{"compound": "Si dangling bond (backed by three Si) near the interface of SiO2 on Si(001) under 1.5% biaxial compression", "system": "z = 0.9 Å into Si, with z = 0 at interface 2", "method": "HISS", "remark": "one site in one model; shallow levels aren't counted", "stable charge with the Fermi level at the VBM of Si [e]": 0.00, "stable charge with the Fermi level at the CBM of Si [e]": -1}
{"compound": "O vacancy close to the Si(001)/HfO₂ interface", "system": "depth 6.5 Å in a-HfO₂ from interface 1, top Si(001) face/HfO₂, site bound to 3 Hf", "method": "TASK", "remark": "one site in one model; shallow levels aren't counted; a lower structure may be missing", "stable charge with the Fermi level at the VBM of Si [e]": 2, "stable charge with the Fermi level at the CBM of Si [e]": 1}
{"compound": "H_i close to the Si(001)–Si₄O₅N₂ boundary", "system": "5.5 Å into Si from interface 1, 2 Si bonds at q = +1, 1 Si bonds at q = -1", "method": "DFT (r2SCAN)", "remark": "one site in one model; shallow levels aren't counted; its depth differs with its charge", "stable charge with the Fermi level at the VBM of Si [e]": 1, "stable charge with the Fermi level at the CBM of Si [e]": -1}
{"compound": "N vacancy close to the Si(001)/Si₃N₄ interface", "system": "d = 3.3 Å from interface 2 into a-Si₃N₄, local coordination 3 × Si", "method": "HISS", "remark": "one site in one model; shallow levels aren't counted", "stable charge with the Fermi level at the VBM of Si [e]": 0.00, "stable charge with the Fermi level at the CBM of Si [e]": -1}